Task: estimate the HSE06 result for trigonal ZrHfGaC (zirconium hafnium gallium carbide) in P3m1.
Answer: volume per atom 16.6 Å³/atom